DFT results

r²SCAN+rVV10 gives orthorhombic Rh5Ru (space group Cmmm) a formation enthalpy of 0.01 eV per atom.